{"formula": "Be(IO3)2", "sg": "C2/c", "xc": "r²SCAN + SOC", "SOC-induced valence-band spin splitting [meV]": 0.00, "valence-band spin-splitting constant [eV Å]": 0.00, "conduction band spin-splitting energy [meV]": 0.00, "spin-splitting coefficient α_CB [eV Å]": 0.00}
{"formula": "K2Li2TiSe4", "sg": "I-42m", "xc": "r²SCAN + SOC", "SOC-induced valence-band spin splitting [meV]": 3, "valence-band spin-splitting constant [eV Å]": 0.08, "conduction band spin-splitting energy [meV]": 0.00}
{"formula": "CdPbGeO5", "sg": "C2/c", "xc": "r²SCAN + SOC", "SOC-induced valence-band spin splitting [meV]": 0.00, "valence-band spin-splitting constant [eV Å]": 0.00, "conduction band spin-splitting energy [meV]": 0.00, "spin-splitting coefficient α_CB [eV Å]": 0.00}
{"formula": "SnZr2Tl2Se6", "sg": "C2/m", "xc": "r²SCAN + SOC", "SOC-induced valence-band spin splitting [meV]": 0.00, "valence-band spin-splitting constant [eV Å]": 0.00, "conduction band spin-splitting energy [meV]": 0.00, "spin-splitting coefficient α_CB [eV Å]": 0.00}
{"formula": "BaH2S8", "sg": "P-1", "xc": "r²SCAN + SOC", "SOC-induced valence-band spin splitting [meV]": 0.00, "valence-band spin-splitting constant [eV Å]": 0.00, "conduction band spin-splitting energy [meV]": 0.00, "spin-splitting coefficient α_CB [eV Å]": 0.00}
{"formula": "ScMgCsS3", "sg": "Cmcm", "xc": "r²SCAN + SOC", "SOC-induced valence-band spin splitting [meV]": 0.00, "valence-band spin-splitting constant [eV Å]": 0.00, "conduction band spin-splitting energy [meV]": 0.00, "spin-splitting coefficient α_CB [eV Å]": 0.00}
{"formula": "Pt2PdRb2S4", "sg": "Fmmm", "xc": "r²SCAN + SOC", "SOC-induced valence-band spin splitting [meV]": 0.00, "valence-band spin-splitting constant [eV Å]": 0.00, "conduction band spin-splitting energy [meV]": 0.00, "spin-splitting coefficient α_CB [eV Å]": 0.00}
{"formula": "Ag6SbAsS6", "sg": "R3", "xc": "r²SCAN + SOC", "SOC-induced valence-band spin splitting [meV]": 0.00, "conduction band spin-splitting energy [meV]": 4, "spin-splitting coefficient α_CB [eV Å]": 0.21}
{"formula": "Sn4GeSe5", "sg": "I4", "xc": "r²SCAN + SOC", "SOC-induced valence-band spin splitting [meV]": 140, "conduction band spin-splitting energy [meV]": 200}
{"formula": "δ-VO5P", "xc": "r²SCAN + SOC", "SOC-induced valence-band spin splitting [meV]": 0.00, "valence-band spin-splitting constant [eV Å]": 0.00, "conduction band spin-splitting energy [meV]": 0.00, "spin-splitting coefficient α_CB [eV Å]": 0.00}
{"formula": "ScNaAs2O7", "sg": "C2", "xc": "r²SCAN + SOC", "SOC-induced valence-band spin splitting [meV]": 1, "conduction band spin-splitting energy [meV]": 0.00}
{"formula": "C6H3N2SBr", "sg": "P-1", "xc": "r²SCAN + SOC", "SOC-induced valence-band spin splitting [meV]": 0.00, "valence-band spin-splitting constant [eV Å]": 0.00, "conduction band spin-splitting energy [meV]": 0.00, "spin-splitting coefficient α_CB [eV Å]": 0.00}
{"formula": "N7H5", "sg": "P21/c", "xc": "r²SCAN + SOC", "SOC-induced valence-band spin splitting [meV]": 0.00, "valence-band spin-splitting constant [eV Å]": 0.00, "conduction band spin-splitting energy [meV]": 0.00, "spin-splitting coefficient α_CB [eV Å]": 0.00}
{"formula": "KC6OF5·2H2O", "sg": "C2/c", "xc": "r²SCAN + SOC", "SOC-induced valence-band spin splitting [meV]": 0.00, "valence-band spin-splitting constant [eV Å]": 0.00, "conduction band spin-splitting energy [meV]": 0.00, "spin-splitting coefficient α_CB [eV Å]": 0.00}
{"formula": "YWN3", "sg": "Pm", "xc": "r²SCAN + SOC", "SOC-induced valence-band spin splitting [meV]": 5, "valence-band spin-splitting constant [eV Å]": 0.22, "conduction band spin-splitting energy [meV]": 8, "spin-splitting coefficient α_CB [eV Å]": 0.34}
{"formula": "In2MgBa2P4", "sg": "C2/m", "xc": "r²SCAN + SOC", "SOC-induced valence-band spin splitting [meV]": 0.00, "valence-band spin-splitting constant [eV Å]": 0.00, "conduction band spin-splitting energy [meV]": 0.00, "spin-splitting coefficient α_CB [eV Å]": 0.00}
{"formula": "Sc2Te3", "sg": "Fdd2", "xc": "r²SCAN + SOC", "SOC-induced valence-band spin splitting [meV]": 120, "valence-band spin-splitting constant [eV Å]": 1.7, "conduction band spin-splitting energy [meV]": 3}
{"formula": "C6H6ClN5", "sg": "P21", "xc": "r²SCAN + SOC", "SOC-induced valence-band spin splitting [meV]": 0.00, "conduction band spin-splitting energy [meV]": 0.00}
{"formula": "RbCsSb2O4", "sg": "C2", "xc": "r²SCAN + SOC", "SOC-induced valence-band spin splitting [meV]": 0.00, "conduction band spin-splitting energy [meV]": 11}
{"formula": "moskvinite YNa2KSi6O15", "xc": "r²SCAN + SOC", "SOC-induced valence-band spin splitting [meV]": 0.00, "valence-band spin-splitting constant [eV Å]": 0.00, "conduction band spin-splitting energy [meV]": 0.00, "spin-splitting coefficient α_CB [eV Å]": 0.00}
{"formula": "Na3Pb2PaSe6", "sg": "C2/m", "xc": "r²SCAN + SOC", "SOC-induced valence-band spin splitting [meV]": 0.00, "valence-band spin-splitting constant [eV Å]": 0.00, "conduction band spin-splitting energy [meV]": 0.00, "spin-splitting coefficient α_CB [eV Å]": 0.00}
{"formula": "SnK2F4", "sg": "Fdd2", "xc": "r²SCAN + SOC", "SOC-induced valence-band spin splitting [meV]": 0.00, "valence-band spin-splitting constant [eV Å]": 0.10, "conduction band spin-splitting energy [meV]": 3}
{"formula": "C12H12N6O2", "sg": "P21/c", "xc": "r²SCAN + SOC", "SOC-induced valence-band spin splitting [meV]": 0.00, "valence-band spin-splitting constant [eV Å]": 0.00, "conduction band spin-splitting energy [meV]": 0.00, "spin-splitting coefficient α_CB [eV Å]": 0.00}
{"formula": "AsP3", "sg": "Cm", "xc": "r²SCAN + SOC", "SOC-induced valence-band spin splitting [meV]": 4, "valence-band spin-splitting constant [eV Å]": 0.48, "conduction band spin-splitting energy [meV]": 0.00, "spin-splitting coefficient α_CB [eV Å]": 0.44}
{"formula": "BaSc2F8", "sg": "C2/m", "xc": "r²SCAN + SOC", "SOC-induced valence-band spin splitting [meV]": 0.00, "valence-band spin-splitting constant [eV Å]": 0.00, "conduction band spin-splitting energy [meV]": 0.00, "spin-splitting coefficient α_CB [eV Å]": 0.00}
{"formula": "CsOH·2H2O", "sg": "Pca21", "xc": "r²SCAN + SOC", "SOC-induced valence-band spin splitting [meV]": 2, "conduction band spin-splitting energy [meV]": 0.00}
{"formula": "Ga2Fr2As2Se", "sg": "C2/m", "xc": "r²SCAN + SOC", "SOC-induced valence-band spin splitting [meV]": 0.00, "valence-band spin-splitting constant [eV Å]": 0.00, "conduction band spin-splitting energy [meV]": 0.00, "spin-splitting coefficient α_CB [eV Å]": 0.00}
{"formula": "InMgBr3", "sg": "Pnma", "xc": "r²SCAN + SOC", "SOC-induced valence-band spin splitting [meV]": 0.00, "valence-band spin-splitting constant [eV Å]": 0.00, "conduction band spin-splitting energy [meV]": 0.00, "spin-splitting coefficient α_CB [eV Å]": 0.00}
{"formula": "Ce2Te4O11Cl2", "sg": "P-1", "xc": "r²SCAN + SOC", "SOC-induced valence-band spin splitting [meV]": 0.00, "valence-band spin-splitting constant [eV Å]": 0.00, "conduction band spin-splitting energy [meV]": 0.00, "spin-splitting coefficient α_CB [eV Å]": 0.00}
{"formula": "N3H12Ga2P3O12", "sg": "C2/c", "xc": "r²SCAN + SOC", "SOC-induced valence-band spin splitting [meV]": 0.00, "valence-band spin-splitting constant [eV Å]": 0.00, "conduction band spin-splitting energy [meV]": 0.00, "spin-splitting coefficient α_CB [eV Å]": 0.00}
{"formula": "NbAgS3", "sg": "P-1", "xc": "r²SCAN + SOC", "SOC-induced valence-band spin splitting [meV]": 0.00, "valence-band spin-splitting constant [eV Å]": 0.00, "conduction band spin-splitting energy [meV]": 0.00, "spin-splitting coefficient α_CB [eV Å]": 0.00}
{"formula": "Cu3K2RbP2", "sg": "R-3m", "xc": "r²SCAN + SOC", "SOC-induced valence-band spin splitting [meV]": 0.00, "valence-band spin-splitting constant [eV Å]": 0.00, "conduction band spin-splitting energy [meV]": 0.00, "spin-splitting coefficient α_CB [eV Å]": 0.00}